First-principles data

Formula  Case  Theory  Remark  Result
Si0.5Ge0.5(100)-(2×1), with one H on each dimer atom  etch step (*Ge)2(*SiH)GeH + HF(g) + H2O(g) → (*Ge)2(*SiH)GeF + H2(g) + H2O(g) (HF replacing H, with H2O as the proton's relay), 1.22 nm² cell  r2SCAN+rVV10  one random arrangement of the alloy  r(Ge–F) for the newly formed bond, product 1.76 angstrom
dimerized Ge(100)-(2×1) with one terminal Ge-H bond per dimer atom  etch step (*Ge)2(*GeH)GeF + HF(g) + H2O(g) → (*Ge)2GeF2 + *GeH2 + H2O(g) (HF breaking the Ge-Ge dimer bond, with H2O as the proton's relay), 1.28 nm² cell  r2SCAN+rVV10  -  length of the new germanium–fluorine bond in the reaction product 1.75 angstrom; length of the new germanium–hydrogen bond in the reaction product 1.53 angstrom